r2SCAN+U gives CdF<sub>9</sub>K<sub>3</sub>Ni<sub>2</sub> [#164] an antiferromagnetic ordering temperature of 64 K, a mean-field transition temperature T<sub>MF</sub> of 126 K, a Weiss temperature of -141 K, a spin-wave bandwidth of 32 meV, a speed of the fastest magnons of 11 km/s and a minimum magnon velocity v<sub>min</sub> of 7.5 km/s. HSE06 gives Fr2LiAcBr6 [Fm-3m] a theoretical energy band gap of 5.36 eV.